Q: What does HSE06@PBE give for a two-dimensional (2D) nanosheet of SnZnBr6 (R3) (3 ML) (remark: doubtful)?
A: The CBM depth below vacuum is 4.97 eV.

Q: What does DFT (LDA) give for a L10 NiCo(110) slab (film thickness 8.6 Å)?
A: The density of states N(E) averaged over approximately E_F ± 0.2 eV is 1.395 states/eV per atom, the spin polarisation of the electronic states near the Fermi level is -74.71 % and the maximum atom-resolved spin moment is 1.831 μ_B.

Q: What does DFT (LDA) give for a PbMg(110) slab (P4/mmm) (film thickness 10.4 Å)?
A: The density of states N(E) averaged over approximately E_F ± 0.2 eV is 0.473 states/eV per atom.

Q: What does DFT (PBEsol) give for BaSrSnTiO6 (Pmmm)?
A: The electron band mass is 0.40 m_0.

Task: estimate the PBEsol+D3(BJ) result for AgLaF4 (R-3m).
Answer: second-order elastic constant C33 71.28 GPa, second-order elastic constant C44 16.22 GPa, Poisson's ratio (Voigt–Reuss–Hill average) 0.353, longitudinal acoustic velocity (polycrystalline average) 4.223 km/s, transverse wave speed c_T in a polycrystalline solid 2.012 km/s and Θ_D (elastic) 269.6 K

Q: What does DFT (PBEsol) give for a cadmium atom occupying a gallium lattice site (Cd_{Ga}) in ordered In0.5Ga0.25Al0.25N (I-4) (substituted fraction x = 1/4) (remark: doubtful)?
A: The total spin moment per cell is 0.333 μ_B and the maximum atom-resolved spin moment is 0.055 μ_B.

Task: estimate the DFT (PBEsol) result for an ordered BaGe0.5Si0.5(010) slab (Amm2) (film thickness 7.5 Å).
Answer: ⟨d_NN⟩ 2.928 angstrom, z_max − z_min of the slab's atomic positions 4.852 angstrom and minimum interatomic distance 2.487 angstrom

Q: What does PBE+D3(BJ) give for a neutral lutetium vacancy (V_{Lu}) in LuCsS2 (P6_3/mmc) (pure-element reservoirs, 32-atom supercell) (remark: doubtful: it includes the strain energy of another functional's geometry)?
A: The defect formation enthalpy ΔH_f is 9.78 eV.

Task: estimate the DFT (PBE) result for a (010) film of SnGeO4 (about 7 Å thick (on the ordered crystal's own axes), with Se for the outermost O).
Answer: calculated band gap 0.00 eV

Q: What does revPBE give for Sc4YN5 (C2/m) (remark: doubtful: the gap is so narrow that the bands may be crossed or inverted)?
A: The calculated lowest direct bandgap is 0.827 eV.

Q: What does DFT (r2SCAN) give for a Ni2Fe5(100) slab (C2/m) (film thickness 12.2 Å)?
A: The net magnetic moment μ is 2.18 μ_B/atom.

Task: estimate the vdW-DF-cx result for alpha-SnO (P4/nmm).
Answer: formation energy from the elements -1.40 eV/atom
When it is measured, the formation enthalpy is -1.48 eV/atom (tetragonal).

Q: What does PET-OMat-S (machine-learned potential) give for a germanium atom occupying an aluminum lattice site (Ge_{Al}) in ordered Ga0.5Al0.5P0.5Sb0.5 (R3m) (substituted fraction x = 1/7)?
A: The substitution energy is 0.62 eV.

Q: What does revTPSS give for a two-dimensional (2D) nanosheet of 1T-SnSSe (2 ML) (remark: doubtful)?
A: The ionisation energy is 5.96 eV.

Q: What does PBE+D3(BJ) give for Sb2Te3 (R-3m)?
A: The lattice parameter a is 4.265 angstrom, the cell parameter along the c axis is 29.74 angstrom, the theoretical density is 6.661 g/cm3, the ⟨d_NN⟩ is 3.029 angstrom and the mean interlayer d-spacing is 9.912 angstrom.
As measured, Sb2Te3 (R-3m) has a = 4.258, c = 30.516 Å (tellurantimony) and a density of 6.52 g/cm³ (rhombohedral, 298 K).

Task: estimate the DFT (PBE) result for an ordered Ga0.2Al0.8Sb(11-20) slab (R3m) (film thickness 4.4 Å).
Answer: ionisation energy 5.07 eV

Task: estimate the DFT (r2SCAN) result for a silicon atom occupying a nitrogen lattice site (Si_{N}) (next to 3 Al and 3 Sc) in AlSc2N3 (P-3m1) (dopant: Si, 16.7%).
Answer: calculated energy gap between occupied and unoccupied states 0.000 eV

Task: estimate the PET-OMat-S (machine-learned potential) result for a neutral nitrogen vacancy (V_{N}) in sinoite (Si2N2O) (pure-element reservoirs, 30-atom supercell).
Answer: defect formation enthalpy ΔH_f 5.15 eV

Q: What does DFT (LDA) give for a (110) surface slab of MgSiN2 (~10 Å thick, indexed on the ordered crystal's axes)?
A: The CBM depth below vacuum is 2.74 eV.

Task: estimate the DFT (r2SCAN) result for a Pb2Rh(101) slab (I4/mcm) (film thickness 4.5 Å).
Answer: density of states N(E) averaged over approximately E_F ± 0.2 eV 0.764 states/eV per atom

Task: estimate the SevenNet-0 (machine-learned potential) result for a neutral sulfur vacancy (V_{S}) (next to 1 Pt and 2 Sn) in PtSnS2Se2 (Pm) (pure-element reservoirs, 24-atom supercell) (remark: doubtful: it includes the strain energy of another functional's geometry).
Answer: defect formation enthalpy ΔH_f 0.73 eV

Task: estimate the MEAM (force field) result for an AlN(110) slab (F-43m) (film thickness 4.6 Å).
Answer: E_surf 1.80 J/m^2

Task: estimate the DFT (LDA) result for zircon-type HfSiO4 (remark: doubtful: it includes the strain energy of another functional's geometry).
Answer: formation energy from the elements -3.62 eV/atom
Experimentally, it has a formation enthalpy of -2050.6 kJ/mol (hafnon (zircon structure), 298 K, drop solution calorimetry).

Q: What does DFT (PBE) give for a Si(111) slab (18.9 Å thick hydrogen-passivated film)?
A: The ionisation energy is 4.73 eV.

Q: What does hybrid DFT (HSE06) give for PbSb2Te4 (R-3m)?
A: The calculated lowest direct bandgap is 0.580 eV.

Task: estimate the MS2 result for RhIr (Pmmm).
Answer: calculated band gap 0.00 eV

Q: What does rev-vdW-DF2 give for a two-dimensional (2D) nanosheet of 2H-SnS2 (2 ML)?
A: The ionisation energy is 6.90 eV.
Experimentally, SnS2 (P-3m1) has an ionisation energy of 6.44 eV (single crystal, 300 K, slight surface contamination, possible band bending, XPS).

Q: What does DFT (r2SCAN) give for neutral antisite tin on the germanium sublattice (Sn_{Ge}) in ordered Sn0.25Ge0.125Si0.625 (Amm2) (pure-element reservoirs, 32-atom supercell)?
A: The defect formation enthalpy ΔH_f is 0.55 eV.

Task: estimate the DFT (PBE) result for an aluminum atom occupying a cadmium lattice site (Al_{Cd}) in CdPbTe2 (R-3m) (dopant: Al, 14.3%).
Answer: density of states N(E) averaged over approximately E_F ± 0.4 eV 0.164 states/eV per atom

Task: estimate the DFT (r2SCAN) result for a bismuth atom occupying a mercury lattice site (Bi_{Hg}) (site 1 of 4) in ordered HgSe0.75Te0.25 (P3m1) (substituted fraction x = 1/16).
Answer: substitution energy 0.78 eV

Q: What does PET-MAD-S 1.6 (machine-learned potential) give for the (100) surface of ZrTiSi2 (Pmn21) (5.6 Å film)?
A: The E_surf is 1.97 J/m^2.

Task: estimate the DFT (LDA) result for a (100) film of CoAl (about 8 Å thick (on the ordered crystal's own axes), with Ga for the outermost Al).
Answer: work function Φ 4.75 eV